Computed values

formula	symmetry	case	theory	remark	result	measured
MgAl2Se4	I-42m	biaxial ε_∥ = +1.5%, (001) plane	r2SCAN	-	strain normal to the (001) plane -1.438 %	-
NbMo2Si6	C222	biaxial ε_∥ = -1%, (001) plane	SevenNet-0 (machine-learned potential)	-	energy relative to the unstrained cell 1.828 meV/atom; mean in-plane stress, positive in tension -2.146 GPa	-
ordered Ga0.5Al0.5N	R3m	-	RS-DDH+SOC	-	calculated band gap 4.26 eV	-
AgNCS	P2_1/m	-	rVV10	-	density 3.615 g/cm³; mean distance to the nearest neighbour 1.615 Å; lattice constant a 4.175 Å; lattice constant b 6.466 Å; lattice constant c 5.981 Å; β of the conventional cell 109.2 °	AgNCS (C2/c): density 3.746 g/cm³
TiCo2ZnGe2	P-3m1	-	vdW-DF2	-	density of states within about 0.2 eV of the Fermi level 0.830 states/eV per atom	-
Mg3ZnGe2O8	Cm	-	PBEsol	doubtful	hole mass (harmonic mean over directions) 2.141 m_e	-
CaLi2InS4	I-42m	in the unit cell of CaAg2InS4	r2SCAN	-	density of states within about 0.2 eV of the Fermi level 0.931 states/eV per atom	-
mercury peroxide (HgO2)	Pa-3	at p = 15 GPa	PBEsol	without LO-TO splitting	highest zone-center phonon frequency 846 cm-1	-
TaNi4	I4/m	-	r2SCAN-L	-	volume 11.9 Å³/atom	-
Sr2Au	Pnnm	-	HISS	-	lowest optical phonon at the zone centre (negative if imaginary) 33.45 cm⁻¹	-
WTaC2	Pmm2	-	r2SCAN-L	-	calculated band gap 0.00 eV	-
Hf2TiRu3Al6	Imm2	-	PBEsol	doubtful: the gap is so narrow that the bands may be inverted	hole mass (harmonic mean over directions) 0.515 m_e	-
xenon (Xe)	P6_3/mmc	at p = 4.5 GPa	SevenNet-l3i5+D3(BJ) (machine-learned potential)	-	volume 46.9 Å³/atom	-
Mg2CdSc6Zn3	Cmmm	-	HSE06	-	volume 20.8 Å³/atom	-
MgCuAl	Imma	-	HSE06	-	density of states within about 0.2 eV of the Fermi level 0.194 states/eV per atom	-
LaBiO2Se	P2_1/m	uniaxially strained by -1.5% along [001]	PBEsol	-	lowest optical phonon at the zone centre (negative if imaginary) 65.38 cm⁻¹; mean electronic relative permittivity 7.390; long-wavelength refractive index (mean over directions) 2.719	-
W2CrSe4Te2	P3m1	uniaxially strained by -2.4% along [0001]	rVV10	not the ground state; doubtful	energy relative to the unstrained cell 2.359 meV/atom; uniaxial stress, positive in tension -1.475 GPa	-
MnZn2CoSe4	P-42m	-	HSE06	without LO-TO splitting	highest zone-center phonon frequency 260 cm-1	-
YIrCoSi2	I-4m2	in the unit cell of CaIrCoSi2	HSE06	-	calculated band gap 0.00 eV	-
Fe3MgSn2	P6/mmm	-	HSE06	doubtful	formation energy 0.11 eV/atom	-
Ba3In2As3P	C2	at 2 GPa	r2SCAN	-	lowest optical phonon at the zone centre (negative if imaginary) 43.84 cm⁻¹	-
AgAuSn2	P4/mmm	-	PBEsol	without LO-TO splitting	highest zone-center phonon frequency 113 cm-1	-
CaCu2Sn2	C2/m	-	r2SCAN	-	density of states within about 0.2 eV of the Fermi level 0.352 states/eV per atom	-
ZnAlBSe4	I-4	-	OFR2	-	volume 21.6 Å³/atom	-
CaAl2La	Fm-3m	-	PBEsol	-	formation energy -0.28 eV/atom	-
SrHgSn	P6_3mc	-	r2SCAN	-	lowest optical phonon at the zone centre (negative if imaginary) 45.58 cm⁻¹	-
MgCdCu4O6	Pmm2	-	LDA	-	formation energy -1.25 eV/atom	-
NaAgTl2S2Se2	C2	-	PBEsol	-	bulk modulus 38 GPa	-
γ-indium monoselenide	-	biaxial ε_∥ = -2%, (0001) plane	HSEsol	-	calculated band gap 1.44 eV	unstrained InSe (γ, R3m): band gap 1.29 eV
ScLi2Sb	P4/mmm	-	PET-OMAD-S (machine-learned potential)	-	elastic constant C44 38.23 GPa; Poisson's ratio (Hill average) 0.152; longitudinal speed of sound in a polycrystal 4.977 km/s; transverse speed of sound in a polycrystal 3.187 km/s; elastic Debye temperature 386.8 K	-
Ag2HgSiTe2Se2	Pc	-	r2SCAN	-	formation energy -0.23 eV/atom	-
Ti3NbNi2	Fmm2	-	PBEsol	-	formation energy -0.28 eV/atom	-